At the a collision-limit estimate on CCSD(T)//PBE0-D3(BJ) level, the gas-phase reaction BF3(thf) → BF3 + THF (thf: tetrahydrofuran) (remark: not checked against measurements) shows a log₁₀ of the upper-bound high-pressure-limit rate coefficient in s⁻¹ at 200 °C of 10.5, a log₁₀ of the upper-bound high-pressure-limit rate coefficient in s⁻¹ at 300 °C of 11.9 and a log₁₀ of the upper-bound high-pressure-limit rate coefficient in s⁻¹ at 400 °C of 12.8.

According to a collision-limit estimate on ωB97M(2)//PBE0-D3(BJ), the gas-phase reaction Rh(hfac)(CO)2 → Rh(CO)2 + hfac (hfac: hexafluoroacetylacetonato) (remark: not checked against measurements) has a log₁₀ of the upper-bound high-pressure-limit rate coefficient in s⁻¹ at 200 °C of -28.2, a log₁₀ of the upper-bound high-pressure-limit rate coefficient in s⁻¹ at 300 °C of -19.4 and a log₁₀ of the upper-bound high-pressure-limit rate coefficient in s⁻¹ at 400 °C of -13.2.